Calculated properties

Ta_2 cluster on α-cristobalite SiO2(101) (2.4 OSiMe3/nm², 2.4 OH/nm²), energetically preferred 3D or upright adsorption geometry by r²SCAN+rVV10 (remark: may include a change of the surface itself; an atom lies within the surface) → shortest Ta-Ta distance within the cluster 2.21 Å, shortest distance to a surface H atom 2.18 Å, net Bader charge on the cluster 0.33 e, net Hirshfeld spin moment on the cluster 1.7 μB, adhesion energy against the free cluster frozen in this shape (positive if bound) 1.40 eV